Mg2TiCd in P4/mmm; hybrid DFT (HSE06) (remark: not the ground state); bulk elastic modulus: 55 GPa